First-principles data

At the r2SCAN+rVV10 level, a surface Ru atom (bonded to 9 Ru, and to C of the adsorbate; level with the adsorbate-free surface's top heavy atom; one of 3 alike) beside reacted AlHMe2 (split into CH4Al (on Ru) and CH3 (on Ru)) on bare Ru(0001) surface (adsorbed at an areal density of 0.99/nm²) (remark: other products may be lower) shows a d_min(Ru–Ru) of 2.57 Å, a longest Ru–Ru bond length of 2.74 Å and a Ru(surface)-C(adsorbate) bond distance of 2.31 Å.